PBEsol predicts that CuPt-ordered InGaP2 (R3m) (at 1.5 GPa) has a volume of 22.3 Å³ per atom.